Simulation summary

At the PBEsol level, CuAu8As (copper gold arsenide) [No. 162] shows a volume of 18 Å³/atom.